DFT-r2SCAN gives oxygen vacancy in amorphous indium–gallium–zinc oxide (In:Ga:Zn atomic ratio 4:1:1) (mean over sites, Fermi level at the conduction band minimum, against ½O2) (remark: a learned potential made the glass; not checked against measurements) a formation energy (charge +2) of 2.48 eV.
ωB97X-D3(BJ) gives the gas-phase abstraction MoH2Cp2 + H → MoHCp2 + H2 a Hirshfeld charge on the Mo in the first product of 0.36 e, a H-H distance (new bond in the second product) of 0.76 Å and a H-H Mayer bond order (new bond in the second product) of 1.00.
DFT-r2SCAN gives an In atom (bonded to 5 O at 2.09 to 2.27 Å) (the lower in coupling of 2 such) in amorphous In-Ga-Zn oxide (In:Ga:Zn = 2:2:1) (defect-free, quenched sample 7) (remark: such values missed their lab check, which had only other elements; a learned potential made the glass) a quadrupole coupling C_Q of ¹¹⁵In of -151 MHz and a field-gradient asymmetry η of 0.84.
DFT-r2SCAN gives La3Ni3Zn [Cmcm, No. 63] (r2SCAN structure, axes a < b < c) a product ρλ of resistivity and mean free path (constant mean free path, along a) of 15.1 ×10⁻¹⁶ Ω m², a product ρλ of resistivity and mean free path (constant mean free path, along b) of 28.1 ×10⁻¹⁶ Ω m², a product ρλ of resistivity and mean free path (constant mean free path, along c) of 21.7 ×10⁻¹⁶ Ω m² and a product ρλ of resistivity and mean free path (constant mean free path, from the conductivity's mean over directions) of 20.3 ×10⁻¹⁶ Ω m².
DFT-r2SCAN predicts that B_O in ferroelectric orthorhombic HfO2 (on the 4a site with 3 Hf + 1 O neighbours at a mean 2.21 Å) has a unpaired electrons (charge +5) of 0.0, a unpaired electrons (charge +3) of 0.0, a unpaired electrons (charge +2) of 1, a unpaired electrons (charge +1) of 0.0, a unpaired electrons (charge 0) of 1 and a unpaired electrons (charge -1) of 0.0.
DFT-r2SCAN gives Fe_Ti in cubic SrTiO3 [Pm-3m, No. 221] a distance from the Fe atom to its nearest neighbour, O (charge +1) of 1.86 Å, a displacement of the Fe atom from the lattice site (charge +1) of 0.00 Å, a distance from the Fe atom to its nearest neighbour, O (charge -2) of 2.00 Å and a displacement of the Fe atom from the lattice site (charge -2) of 0.01 Å.
ωB97M-V predicts that the gas-phase reaction CrO2Et2 → CrO2HEt + C2H4 (remark: not checked against measurements) has an activation enthalpy at 298 K (one step) of 134.1 kJ/mol, a Gibbs energy of activation at 298 K and 1 bar (one step) of 135 kJ/mol, a Gibbs energy of activation at 500 K and 1 bar (one step) of 134 kJ/mol, a Gibbs energy of activation at 700 K and 1 bar (one step) of 134 kJ/mol and an activation entropy at 298 K and 1 bar (one step) of -2 J/(mol K).
PBE0-D3(BJ) gives the gas-phase reaction Si(NHMe)(NMe2)3 → Si(NMe2)3 + NHMe (remark: not checked against measurements) a bond dissociation enthalpy at 298 K of 414.7 kJ/mol and a reaction entropy at 298 K and 1 bar of 201 J/(mol K).
r2SCAN+rVV10 predicts that Dy-doped rocksalt AlN with 8.33% of the cation sites substituted (stress-free, one quasi-random Al44Dy4N48 cell) has a volume per cation site of 17.70 Å³.
r2SCAN + T-matrix and Boltzmann transport predicts that H_i in 3C-SiC (charge -1, no free-carrier scattering, 1e20 defects/cm³) (remark: this method missed its lab check on dopants that give free carriers; the defect's scattering is probably a little low; may not be converged in the phonon mesh) has a reduction of the lattice thermal conductivity at 300 K of 35 % and an added thermal resistivity at 300 K of 1.1 m K/kW.
DD-PBE0 gives N on O's site in amorphous In-Ga-Zn oxide (In:Ga:Zn = 5:1:6) (at an O site originally bonded to Zn at 1.90 Å, Zn at 1.93 Å, In at 2.09 Å) (remark: a learned potential made the glass; not checked against measurements, and a related check on crystals missed; one site in one model) a reaction energy of filling the O vacancy (negative if favourable) (from ½N2, charge 0 when empty and -1 when filled, Fermi level at the conduction band minimum) of 0.61 eV and a reaction energy of filling the O vacancy (negative if favourable) (from ½N2, charge +2 when empty and -1 when filled, Fermi level at the conduction band minimum) of 0.28 eV.
r2SCAN+rVV10 predicts that wurtzite AlN doped with 8.33% La on the cation sites (stress-free, one quasi-random Al44La4N48 cell, uniform polarization reversal through the layered hexagonal structure) has a mean travel of the anions relative to the cations of 1.189 Å and an effective charge of an anion over its travel of -2.97 e.
RPBE gives N at the Σ11 (113)[1-10] symmetric tilt grain boundary of fcc Ir (one solute atom per 0.86 nm²) (remark: only its sign in r2SCAN was checked against measurements) a Rice-Wang change in the work of separation per solute atom (negative if embrittling) (solute at its most stable site on either fracture surface) of -2.96 eV.
PBEsol ΔSCF on r2SCAN geometries gives Si on Al's site in zinc-blende AlAs [F-43m] (charge +1, atom: Al with 4 As at 2.45 to 2.50 Å, 4.0 Å from the defect) (remark: such values missed their lab check, which had only other elements) a core-level Al 2p binding-energy shift (relative to the perfect crystal) of 0.33 eV.
DFT-r2SCAN predicts that GaAs (F-43m) at a substitutional O doping level of 8.1×10²⁰ cm⁻³ (As-site dopant fraction x = 3.7%) (periodic array of neutral dopants, at the undoped r2SCAN lattice, no spin-orbit coupling) (remark: not checked against measurements; its carriers are neither clearly free nor bound) has an energy of the conduction valley at L relative to the band edge (undoped host) of 0.410 eV.
RPBE//r2SCAN+rVV10 gives the reaction Al* + 3 F* + 2 H2(g) → AlH2F(g) + 2 HF(g) at the added Al atom (originally bonded to 5 F) on α-AlF3(01-12) with one added AlF3 unit (1.92 nm² cell) (remark: r2SCAN+rVV10 missed its lab check on which materials etch) an overall reaction energy per atom removed of 4.90 eV.
DFT-r2SCAN predicts that the Zr vacancy on Si-terminated C49 ZrSi2(130) (ideal cut, lowest-energy termination) (remark: this method missed its lab check on pure metals' adatoms; its lowest form is Si vacancy plus Zr vacancy plus Si adatom; a lower path may exist; a lower form of the defect may exist; this ideal face wouldn't be stable in equilibrium) has a migration barrier (along [001]) of 2.62 eV, an activation energy of diffusion, formation plus migration (along [001], stoichiometric crystal at 300 °C) of 2.96 eV and a migration barrier counted from the lowest metastable state on its path (along [001]) of 2.53 eV.
DFT-PBEsol predicts that aluminum and tungsten co-doped tetragonal-phase Hf0.5Zr0.5O2 (P42/nmc), at 6.25% and 3.12% of cation sites, respectively (stress-free, one quasi-random Zr15Hf14Al2WO64 cell) (remark: not checked against measurements; the tetragonal cell is distorted, and is tetragonal only on average) has a shortest edge of the pseudocubic cell of 5.045 Å, a middle edge of the pseudocubic cell of 5.047 Å and a longest edge of the pseudocubic cell of 5.219 Å.
r2SCAN+rVV10 gives single Fe atom on freestanding h-BN monolayer with a 21.8° tilt grain boundary of pentagon-heptagon (5-7) pairs containing N-N bonds (where it lands from below) (remark: this method missed its lab check) a height above the sheet's mid-plane of -2.01 Å.
DFT-r2SCAN predicts that an O atom (bonded to 1 In, 1 Ga and 1 Zn at 1.81 to 2.09 Å) in amorphous InGaZnO4 of low density (4.75 g/cm³) (defect-free, quenched sample 6) (remark: such values missed their lab check; a learned potential made the glass) has a quadrupole coupling C_Q of ¹⁷O of 4.52 MHz and a field-gradient asymmetry η of 0.33.
PBEsol (partly with r2SCAN force constants) + T-matrix and Boltzmann transport gives Si_N in c-BN (charge +2, 3 unpaired electrons, no free-carrier scattering) (remark: the same calculation in r2SCAN missed its lab check on dopants that give free carriers; the defect's scattering is probably a little low; leaves out scattering by the defect's spin or reorientation; from a small supercell, whose images affect the defect strongly) a threshold defect concentration (lowering the lattice thermal conductivity at 300 K by 10%) of 4.7e+18 cm⁻³ and a threshold defect concentration (lowering the lattice thermal conductivity at 300 K by 50%) of 9e+19 cm⁻³.
one-shot HSE06 on r2SCAN+rVV10 orbitals and geometries gives an M-phase (P21/c) Hf0.5Zr0.5O2 (111) film with 2 layers of metal ions and vacuum on both sides (Hf and Zr in alternate planes, with 4 × (O replaced by 2 F) on each face per 49 Å² cell) (remark: not checked against measurements; it may have no barrier to the lower form; only metastable; the k-mesh can miss a band edge) an electron affinity (from the bulk band edge, face with the higher vacuum level) of 5.39 eV and an electron affinity (from the bulk band edge, face with the lower vacuum level) of 5.35 eV.
PBEsol on HSE06 geometries gives the model's 2 In atoms bonded to two P, one H and one O in the InP in a stack of Al2O3/In-terminated InP(001) (remark: atoms' shifts narrowly missed their lab check; one small model of the interface) a mean initial-state In 3d binding-energy shift (relative to the mean line inside the InP) of -0.49 eV, a lowest initial-state In 3d binding-energy shift (relative to the mean line inside the InP) of -0.66 eV and a highest initial-state In 3d binding-energy shift (relative to the mean line inside the InP) of -0.33 eV.
r2SCAN+rVV10 predicts that a freestanding ZrO2 membrane with (100) faces and 6 cation layers, derived from the polar oIII polymorph (Pca2_1) (polar axis c, 1×2 cell, bare, doped with 1 Si for Zr per 51 Å² cell, dopants in the outermost cation layer) (remark: not checked against measurements; the k-mesh can miss a band edge) has an ionisation energy (face near the dopants) of 8.08 eV, an ionisation energy (far face) of 7.21 eV, an electron affinity (face near the dopants) of 4.44 eV, an electron affinity (far face) of 3.56 eV and a calculated band gap (counting any surface states) of 3.65 eV.